DFT results

When In2SnTa2O6 (indium tin tantalum oxide) in R-3 is calculated with r2SCAN+rVV10, the volumetric mass density is 7.62 g/cm³, the energy relative to the most stable decomposition products is 172 meV per atom, the E_coh is 6.00 eV/atom and the density of states at the Fermi energy is 0.13 per eV per atom.
When CsAu2 in Immm is calculated with r2SCAN+rVV10, the volumetric mass density is 8.80 g/cm³, the energy relative to the most stable decomposition products is 57 meV per atom, the E_coh is 3.00 eV/atom and the density of states at the Fermi energy is 0.20 per eV per atom.
We ran r2SCAN+U on FeScAl(PO4)3 in R3c and found that its volumetric mass density is 3.23 g/cm³.
When BaAl2Ge2 (barium aluminum germanide) in I4/mmm is calculated with r2SCAN, the volumetric mass density is 4.70 g/cm³, the energy relative to the most stable decomposition products is 11 meV per atom, the E_coh is 3.88 eV/atom and the density of states at the Fermi energy is 0.19 per eV per atom.
When ZnGe4P2 in I4_1/amd is calculated with r2SCAN+rVV10, the volumetric mass density is 4.72 g/cm³, the energy relative to the most stable decomposition products is 40 meV per atom and the E_coh is 3.69 eV/atom.
We ran r2SCAN on V6Cr6Ge3Si in Pa-3 and found that its volumetric mass density is 7.21 g/cm³, its energy relative to the most stable decomposition products is 33 meV per atom, its E_coh is 4.34 eV/atom and its density of states at the Fermi energy is 0.39 per eV per atom.
When KNaBa2Mg2Ga2Se8 in P-4 is calculated with r2SCAN, the volumetric mass density is 4.23 g/cm³, the energy relative to the most stable decomposition products is 48 meV per atom and the E_coh is 3.68 eV/atom.
We ran r2SCAN on MgCdInAsSe2 in R3m and found that its volumetric mass density is 5.11 g/cm³, its energy relative to the most stable decomposition products is 66 meV per atom and its E_coh is 2.99 eV/atom.
When Li2BeSe2 (lithium beryllium selenide) in Ibam is calculated with r2SCAN+rVV10, the volumetric mass density is 3.55 g/cm³, the energy relative to the most stable decomposition products is 75 meV per atom and the E_coh is 3.66 eV/atom.
When AlGe2Si2As in P3m1 is calculated with r2SCAN+rVV10, the volumetric mass density is 3.86 g/cm³, the energy relative to the most stable decomposition products is 58 meV per atom and the E_coh is 4.24 eV/atom.
We ran r2SCAN+rVV10 on ThTe2S in Cmcm and found that its volumetric mass density is 7.71 g/cm³, its energy relative to the most stable decomposition products is 195 meV per atom, its E_coh is 4.90 eV/atom and its density of states at the Fermi energy is 0.32 per eV per atom.
We ran r2SCAN on LuMgHf2N4 (lutetium magnesium hafnium nitride) in Imma and found that its volumetric mass density is 10.78 g/cm³, its energy relative to the most stable decomposition products is 21 meV per atom, its E_coh is 6.58 eV/atom and its density of states at the Fermi energy is 0.14 per eV per atom.
We ran r2SCAN on Lu2Ge2O7 in C2/m and found that its volumetric mass density is 6.76 g/cm³, its energy relative to the most stable decomposition products is 28 meV per atom and its E_coh is 6.11 eV/atom.
When FeCoGe4 (iron cobalt germanide) in Cmmm is calculated with r2SCAN, the volumetric mass density is 6.76 g/cm³, the energy relative to the most stable decomposition products is 191 meV per atom, the E_coh is 4.04 eV/atom and the density of states at the Fermi energy is 0.20 per eV per atom.
When Zn3Si2O7 in P2_1 is calculated with r2SCAN, the volumetric mass density is 4.00 g/cm³, the energy relative to the most stable decomposition products is 19 meV per atom and the E_coh is 5.14 eV/atom.
When BiPt5Se3 (bismuth platinum selenide) in Pc is calculated with r2SCAN, the volumetric mass density is 13.22 g/cm³, the energy relative to the most stable decomposition products is 51 meV per atom, the E_coh is 4.54 eV/atom and the density of states at the Fermi energy is 0.37 per eV per atom.